- silanol-terminated SiO2 (α-cristobalite, (101) face) with 4.9 single ≡Si–OH sites per nm², C atom (bonded to 2 N and C; one of 2 alike) of intact adsorbed bis(N,N'-diisopropylacetamidinato)magnesium, areal coverage of 0.61 per square nanometer: r2SCAN+rVV10 (remark: at best metastable, as a reacted form is lower) shortest bond length C-N 1.31 Å, longest bond length C-N 1.36 Å, bond length C-C 1.51 Å, height above the adsorbate-free surface's top heavy atom 2.6 Å